Simulation summary

chalcopyrite cadmium silicon phosphide, (0 0 1) face, terminated by a half layer of P over CdSi by r²SCAN → displacement of surface phosphorus atoms away from the middle of the slab 0.11 Å
Ba2V2Te2O11 in P21/m, (001) surface, ending in O over V, 2 O, O, BaO and 2 Te by r²SCAN → displacement of surface oxygen atoms away from the middle of the slab -0.06 Å
Y<sub>2</sub>CuFeO<sub>6</sub> in #14, (1 1 -3) face, terminated by O over 3 O by r2SCAN+U → displacement of surface oxygen atoms away from the middle of the slab -0.21 Å
Cr<sub>4</sub>Al<sub>11</sub> in #2, (0 0 1) face, terminated by Cr over Al by r²SCAN → displacement of surface chromium atoms away from the middle of the slab -0.10 Å
dolomite-type MnSn(BO<sub>3</sub>)<sub>2</sub>, (0001) face, terminated by a half layer of Mn over BO<sub>3</sub> by r2SCAN+U → displacement of surface manganese atoms away from the middle of the slab -0.61 Å
Ca<sub>2</sub>TaN<sub>3</sub> in #36, (1 1 0) face, terminated by N over CaTaN by r²SCAN → displacement of surface nitrogen atoms away from the middle of the slab -0.02 Å
WRh<sub>3</sub> in #194, (0001) face, terminated by WRh<sub>3</sub> over WRh<sub>3</sub> by r²SCAN → displacement of surface tungsten atoms away from the middle of the slab -0.15 Å, displacement of surface rhodium atoms away from the middle of the slab -0.02 Å
B<sub>2</sub>AsP in #122, (1 1 0) face, terminated by B<sub>2</sub>AsP over B<sub>2</sub>AsP by r²SCAN → displacement of surface boron atoms away from the middle of the slab -0.36 Å, displacement of surface arsenic atoms away from the middle of the slab 0.20 Å, displacement of surface phosphorus atoms away from the middle of the slab 0.10 Å